Computed values

Crystal  Case  Method  Remark  Result
dehydrated a-SiO2 (strained, exposed Si sites, 1.4 free OH nm⁻²)  surface Si atom (bonded to 3 O, and to O of the adsorbate; 1.2 Å below the adsorbate-free surface's top heavy atom) beside reacted Hf(OMe)4 (split into C3H9HfO3 (on O and Si) and CH3O (on Si)), coverage 0.69 per nm²  PBEsol ΔSCF on r²SCAN+rVV10 geometries  its lab check passed, but had no case like this; one small patch, and a learned potential made the glass; the surface is metastable, as it has a lower form; other products may be lower  BE(Si 2p3/2) relative to E_vac of the surface prior to adsorption (single-line experimental calibration) 107.65 eV; ΔE_B(Si 2p3/2) relative to the substrate line -0.92 eV
2×1-reconstructed Si(100) slab with both atoms of every dimer singly H-terminated  surface Si atom (bonded to 3 Si, and to Hf of the adsorbate; 0.2 Å above the adsorbate-free surface's top heavy atom) beside the adsorbed product of the step Si-H* + HfCp(NMe2)3 → Si-Hf(C5H5)(NMe2)2* + HNMe2, coverage 0.85 per nm²  PBEsol ΔSCF on r²SCAN+rVV10 geometries  its lab check passed, but had no case like this; the product may have lower forms  BE(Si 2p3/2) relative to E_vac of the surface prior to adsorption (single-line experimental calibration) 103.72 eV; ΔE_B(Si 2p3/2) relative to the substrate line -0.27 eV
monoclinic HfO2(-111) hydroxylated to 2.3 bridged and 2.3 terminal OH groups/nm²  Si atom (in Cl5Si2; bonded to 2 Cl and Si, and to 2 O of the surface) of the adsorbed product of the step O-H* + Si2Cl6 → O-Si(SiCl3)Cl2* + HCl (SiCl3 = trichlorosilyl), coverage 0.76 per nm²  PBEsol ΔSCF on r²SCAN+rVV10 geometries  its lab check passed, but had no case like this; the product may have lower forms  BE(Si 2p3/2) relative to E_vac of the surface prior to adsorption (single-line experimental calibration) 106.69 eV
Ir(111)-(2×2) with 0.25 ML of O in fcc sites  Si atom (in Cl2Si; bonded to 2 Cl, and to O and Ir of the surface) of reacted Si2Cl6 (split into Cl2Si (on Ir and O), Cl3OSi (with O from the slab, on Ir) and Cl (on Ir)), coverage 0.98 per nm²  r²SCAN ΔSCF on r²SCAN+rVV10 geometries  its lab check passed, but had no case like this; other products may be lower  Si 2p3/2 core-electron binding energy (CEBE) from E_F on a scale anchored to one measured line 101.47 eV
gaseous ethoxytrimethylsilane (SiMe3(OEt))  Si atom (bonded to O and 3 C), isolated molecule  r²SCAN ΔSCF on r²SCAN+rVV10 geometries  -  Si 2p3/2 core-electron binding energy (CEBE) relative to vacuum after calibration to a single measured line 106.24 eV; Si 2p3/2 core-level shift with respect to Si bound to 4 H atoms in gaseous SiH4 -0.86 eV; initial-state contribution to the Si 2p3/2 core-level shift relative to Si bonded to 4 H in gas-phase SiH4 -0.37 eV; final-state relaxation contribution to the Si 2p3/2 chemical shift from silicon bonded to 4 hydrogen atoms in the free SiH4 molecule -0.49 eV
bare NiSi(010), in the setting Pnma, whose b is the shortest axis  surface Si atom (bonded to 4 Ni and Si, and to O of the adsorbate; 0.1 Å above the adsorbate-free surface's top heavy atom) beside intact adsorbed acetic acid, coverage 0.89 per nm²  RPBE ΔSCF on r²SCAN+rVV10 geometries  its lab check passed, but had no case like this; the thin slab distorts; the surface is metastable, as it has a lower form; at best metastable, as a reacted form is lower  Si 2p3/2 core-electron binding energy (CEBE) from E_F on a scale anchored to one measured line 99.93 eV; ΔE_B(Si 2p3/2) relative to the substrate line 0.26 eV
bare CoSi2(111), ending in a Si-Co-Si trilayer  surface Si atom (bonded to 3 Co and 3 Si, and to O of the adsorbate; 0.1 Å below the adsorbate-free surface's top heavy atom) beside reacted AlMe2(OiPr) (split into C4H10AlO (on Co and Si) and CH3 (on Si)), coverage 0.91 per nm²  r²SCAN ΔSCF on r²SCAN+rVV10 geometries  its lab check passed, but had no case like this; other products may be lower  Si 2p3/2 core-electron binding energy (CEBE) from E_F on a scale anchored to one measured line 99.72 eV; ΔE_B(Si 2p3/2) relative to the substrate line 0.33 eV; ΔBE_initial(Si 2p3/2) vs. substrate peak 0.29 eV; screening component of the substrate-referenced silicon 2p3/2 binding-energy shift 0.04 eV
a-Si3N4 surface at coverages of 4.3 nm⁻² for NH2 and 4.3 nm⁻² for NH  surface Si atom (bonded to 4 N, and to O of the adsorbate; 1.7 Å below the adsorbate-free surface's top heavy atom) beside intact adsorbed MeCHO, coverage 0.86 per nm²  HSE06 ΔSCF on r²SCAN+rVV10 geometries  its lab check passed, but had no case like this; one small patch, and a learned potential made the glass; the surface is metastable, as it has a lower form; at best metastable, as a reacted form is lower  BE(Si 2p3/2) relative to E_vac of the surface prior to adsorption (single-line experimental calibration) 105.44 eV; ΔE_B(Si 2p3/2) relative to the substrate line 0.17 eV
clean W(110)  Si atom (in C5H15N2Si; bonded to 2 N and C, and to 2 W of the surface) of reacted SiMe2(NMe2)2 (split into C5H15N2Si (on W) and CH3 (on W)), coverage 0.88 per nm²  RPBE ΔSCF on r²SCAN+rVV10 geometries  its lab check passed, but had no case like this; other products may be lower  Si 2p3/2 core-electron binding energy (CEBE) from E_F on a scale anchored to one measured line 100.23 eV
bare RuAl(110)  Si atom (bonded to 4 I, and to Al of the surface) of intact adsorbed SiI4, coverage 1.00 per nm²  PBEsol ΔSCF on r²SCAN+rVV10 geometries  its lab check passed, but had no case like this; at best metastable, as a reacted form is lower  Si 2p3/2 core-electron binding energy (CEBE) from E_F on a scale anchored to one measured line 100.50 eV
clean C54-TiSi2(001)  surface Si atom (bonded to 2 Si and 4 Ti, and to O and Mo of the adsorbate; 0.2 Å below the adsorbate-free surface's top heavy atom) beside reacted MoO2Cl2 (split into ClMoO2 (on Si and Ti) and Cl (on Ti)), coverage 0.64 per nm²  PBEsol ΔSCF on r²SCAN+rVV10 geometries  its lab check passed, but had no case like this; the thin slab distorts; the surface is metastable, as it has a lower form; other products may be lower  Si 2p3/2 core-electron binding energy (CEBE) from E_F on a scale anchored to one measured line 99.67 eV; ΔE_B(Si 2p3/2) relative to the substrate line 0.51 eV
clean (110)-oriented NiAl surface  Si atom (in C6H18N3Si; bonded to 3 N, and to Ni of the surface) of reacted SiH(NMe2)3 (split into C6H18N3Si (on Al and Ni) and H (on Ni)), coverage 1.08 per nm²  RPBE ΔSCF on r²SCAN+rVV10 geometries  its lab check passed, but had no case like this; other products may be lower  Si 2p3/2 core-electron binding energy (CEBE) from E_F on a scale anchored to one measured line 100.99 eV